Calculated properties

At the r²SCAN level, ordered Hf$_{0.75}$Zr$_{0.25}$O$_2$ (I$\bar{4}$2m) shows a r2SCAN Boltzmann-transport lattice thermal conductivity κ$_l$ along the best-conducting direction at room temperature of 3.27 W/mK and a r2SCAN lattice thermal conductivity to linear CTE ratio κ$_L$/α at room temperature of 0.26 MW/m.
According to r2SCAN+rVV10, ThCr2Si2-type SrPd$_2$Sb$_2$ has a magnetic moment of 0.00 Bohr magnetons per atom.
At the r²SCAN level, the (021) surface plane of ScNiZn (Cmcm) (no spin) shows a WF of 3.25 eV.
At the r²SCAN level, ordered Sn$_{0.5}$Ge$_{0.5}$O (P4mm) shows a formation energy per atom of -1.20 eV/atom.
According to r2SCAN+rVV10, the (21-30) surface of LiGaGe6 (P61) (remark: perhaps lowered by a distortion) has a surface energy per unit area of 1.04 J/m2.
According to HSE06 with spin-orbit coupling, AuPS$_4$ (P$\bar{1}$) has a valence-band-edge valley splitting calculated with HSE06 of 0.000 meV, a HSE06 Rashba fraction of the CBM spin texture of 0.00 % and a proportion of Rashba-type spin texture at the VB edge calculated with HSE06 of 0.00 %.
At the GGA-PBEsol level, the (10-10) surface of La5CuBi3 (P63/mcm) shows a surface energy per unit area of 0.79 J/m2.
According to r2SCAN+U, Na$_6$NiO$_4$ (Cc) (remark: the magnetic order is undecided) has a magnetic moment of 0.18 Bohr magnetons per atom.
At the r²SCAN level, the (110) surface plane of MgIn$_2$SnN$_4$ (Pmn2$_1$) shows an ionization potential (IP) of 5.19 eV.
At the r2SCAN+rVV10 level, LiSc$_4$Ru$_3$Rh$_3$Sb$_4$ (P$\bar{4}$3m) (remark: the magnetic order is undecided) shows a largest atomic magnetic moment of 0.21 Bohr magnetons, a J$_s$ of 0.04 T, a magnitude of the spin polarisation of the Fermi-level density of states of 57 % and an energy change from FM to the most stable non-FM ordering of 0.0 meV per magnetic atom.
According to r²SCAN, V$_2$CO (R$\bar{3}$m) has a ρ$_{calc}$ of 5.82 g/cc, a ΔE vs. competing phases of 151 meV/atom and a cohesion energy of 6.28 eV/atom.
At the r²SCAN level, K3WN3 (C2/m) shows a bulk elastic modulus of 39 GPa.